Simulation summary

Compound & Symmetry & Case & Method & Remark & Result \\
\hline
WC-type MoP & - & +2.4% equibiaxial strain in (0001) & PET-OMat-S (machine-learned potential) & - & lowest optical phonon frequency at Γ (imaginary shown as negative) 344.9 cm-1 \\
GaInSc$_{4}$N$_{6}$ & C2/m, #12 & - & PET-OMat-S+D3(BJ) (machine-learned potential) & - & lowest optical phonon frequency at Γ (imaginary shown as negative) 100.0 cm-1 \\
LaYSc2O6 & P3m1 & - & SevenNet-l3i5 (machine-learned potential) & - & lowest optical phonon frequency at Γ (imaginary shown as negative) 65.32 cm-1 \\
hexagonal MgB$_{2}$ & - & +1.5% uniaxial strain parallel to [1$\bar{1}$00] & DFT-PBE & - & lowest optical phonon frequency at Γ (imaginary shown as negative) 325.7 cm-1 \\
NbZrN$_{2}$ & P$\bar{6}$, #174 & - & SevenNet-l3i5 (machine-learned potential) & - & lowest optical phonon frequency at Γ (imaginary shown as negative) 136.3 cm-1 \\
HfVMo2 & P2/m & - & PET-OMat-S (machine-learned potential) & - & lowest optical phonon frequency at Γ (imaginary shown as negative) 121.0 cm-1 \\
α-AlCuCl$_{4}$ & - & - & DFT-PBEsol & - & lowest optical phonon frequency at Γ (imaginary shown as negative) 54.10 cm-1 \\
ordered In$_{0.5}$Ga$_{0.5}$P & P3m1, #156 & constrained to the InGaAs$_{2}$ lattice & DFT-PBEsol & - & lowest optical phonon frequency at Γ (imaginary shown as negative) 68.09 cm-1 \\
AlIn$_{2}$P$_{3}$ & P3m1, #156 & biaxially strained by +2% in the (11$\bar{2}$0) plane, cell otherwise fixed & DFT-PBE & - & lowest optical phonon frequency at Γ (imaginary shown as negative) 53.05 cm-1 \\
Ti$_{2}$SiO & Cmmm, #65 & - & MACE-MPA-0 (machine-learned potential) & doubtful: it relaxed to a cell whose proportions differ from the given one's by over 8% & lowest optical phonon frequency at Γ (imaginary shown as negative) -131.9 cm-1 \\
ordered InP$_{0.25}$As$_{0.75}$ & I$\bar{4}$2m, #121 & - & GFN1-xTB (tight binding) & - & lowest optical phonon frequency at Γ (imaginary shown as negative) 18.68 cm-1 \\
Ni4SeTe3 & P4mm & - & DFT (LDA) & - & lowest optical phonon frequency at Γ (imaginary shown as negative) 36.47 cm-1 \\
ordered Ta$_{0.5}$Nb$_{0.5}$C & P$\bar{6}$m2, #187 & pressure: 5 GPa & PET-OMAD-S (machine-learned potential) & - & lowest optical phonon frequency at Γ (imaginary shown as negative) 175.3 cm-1 \\
In3GaSe3S & - & sheet, -0.75% biaxial strain in its plane & DFT-PBEsol & - & lowest optical phonon frequency at Γ (imaginary shown as negative) 41.43 cm-1 \\
antifluorite PbMg$_{2}$ & - & +1.5% equibiaxial strain in (001) & EAM (force field) & - & lowest optical phonon frequency at Γ (imaginary shown as negative) 151.9 cm-1 \\
InAg & C2/m, #12 & - & DFT-r2SCAN & - & lowest optical phonon frequency at Γ (imaginary shown as negative) 56.90 cm-1 \\
CsSnI2Br & P4/mmm & +0.8% biaxial strain in the (001) plane & DFT (LDA) & - & lowest optical phonon frequency at Γ (imaginary shown as negative) -47.00 cm-1 \\
GaSb-I & - & +0.8% equibiaxial strain in (110) & DFT (LDA) & - & lowest optical phonon frequency at Γ (imaginary shown as negative) 223.8 cm-1 \\
AlNi$_{3}$ & Fm$\bar{3}$m, #225 & pressure: 6 GPa & MACE-MPA-0 (machine-learned potential) & - & lowest optical phonon frequency at Γ (imaginary shown as negative) 191.6 cm-1 \\
TiSn3S4Te4 & C2/m & - & optB88-vdW & - & lowest optical phonon frequency at Γ (imaginary shown as negative) 13.42 cm-1 \\
ZnSnSe$_{2}$ & R$\bar{3}$m, #166 & - & DFT-PBE & - & lowest optical phonon frequency at Γ (imaginary shown as negative) -108.8 cm-1 \\
ordered In$_{0.5}$Ga$_{0.5}$N & P3m1, #156 & - & MACE-MPA-0 (machine-learned potential) & - & lowest optical phonon frequency at Γ (imaginary shown as negative) 101.5 cm-1 \\
CaF2-type NiSi$_{2}$ & - & - & DFT-r2SCAN & - & lowest optical phonon frequency at Γ (imaginary shown as negative) 319.7 cm-1 \\
Al$_{3}$ScC$_{3}$ & P6$_{3}$/mmc, #194 & +0.5% uniaxial strain parallel to [0001] & DFT-r2SCAN & - & lowest optical phonon frequency at Γ (imaginary shown as negative) 62.02 cm-1 \\
spinel CdY$_{2}$S$_{4}$ & Fd$\bar{3}$m, #227 & -0.5% equibiaxial strain in (001) & DFT-r2SCAN & - & lowest optical phonon frequency at Γ (imaginary shown as negative) 59.64 cm-1; mean clamped-ion dielectric constant 5.531; zero-frequency electronic refractive index (directional average) 2.352 \\
Zn$_{2}$CdTe$_{3}$ & I$\bar{4}$m2, #119 & +3% shear deformation between [001] and [110] & PET-MAD-S 1.6 (machine-learned potential) & - & lowest optical phonon frequency at Γ (imaginary shown as negative) 38.60 cm-1 \\
Zr$_{2}$HfCN$_{2}$ & P$\bar{3}$m1, #164 & - & PET-OMat-S (machine-learned potential) & - & lowest optical phonon frequency at Γ (imaginary shown as negative) 101.2 cm-1 \\
GaSe & - & isolated sheet & DFT-PBEsol & - & lowest optical phonon frequency at Γ (imaginary shown as negative) 53.38 cm-1 \\
H$_{2}$FeO$_{2}$ & - & isolated sheet, in-plane ε$_{xx}$ = ε$_{yy}$ = +1% & DFT-PBEsol & - & lowest optical phonon frequency at Γ (imaginary shown as negative) 236.7 cm-1 \\
CoNiAl2 & P3m1 & - & EAM (force field) & doubtful: it relaxed to a cell whose proportions differ from the given one's by over 8% & lowest optical phonon frequency at Γ (imaginary shown as negative) 29.89 cm-1 \\
Ga$_{2}$ScN$_{3}$ & Imm2, #44 & - & DFT-r2SCAN & - & lowest optical phonon frequency at Γ (imaginary shown as negative) 170.3 cm-1; mean clamped-ion dielectric constant 5.882; zero-frequency electronic refractive index (directional average) 2.425 \\
GaAl3B2P6 & Cm & - & PET-MAD-S 1.6 (machine-learned potential) & - & lowest optical phonon frequency at Γ (imaginary shown as negative) 106.9 cm-1 \\